Computed values

Q: What does rev-vdW-DF2 give for titanium rhenium sulfide (TiReS4) in No. 164 (at 3 GPa)?
A: The D(E) averaged from about 0.4 eV below to about 0.4 eV above EF is 0.638 states/eV per atom, the spin polarization ratio near the Fermi energy is 8.19 % and the largest single-site spin moment (m_max) is 0.404 μB.

Task: estimate the RPA@r2SCAN result for ZnInPS in No. 160 (remark: doubtful: it includes the strain energy of another functional's geometry).
Answer: formation energy from the elements -0.64 eV/atom

Q: What does r2SCAN give for the Co-Pd-Pt compound Co4PdPt in No. 8 (no spin)?
A: The D(E) averaged from about 0.4 eV below to about 0.4 eV above EF is 2.115 states/eV per atom.

Task: estimate the HSE06+D3 result for AgGaP2Se6 in P-31c (+1% biaxial strain in the (0001) plane, other dimensions held).
Answer: average distance from each atom to its closest neighbor 2.308 Å, smallest first-neighbour distance of selenium 2.196 Å and maximum first-shell bond length around selenium 2.196 Å